hybrid DFT (HSE06) gives H_int inside the layer in free-standing GaS monolayer (remark: not checked against measurements) a neutral defect formation energy referenced to H2 gas of 1.69 eV.